Computed values

- Mg₆RuS₆O₂ in I4/mmm, No. 139: r2SCAN meta-GGA volume per atom 16.8 Å³/atom